## NaMo2P4H [P21/m]
HSE06 results
calculated band gap: 1.00 eV